SrO in P63mc, on the lattice of BaO; r²SCAN; average first-shell bond length around the Sr site 2.626 Å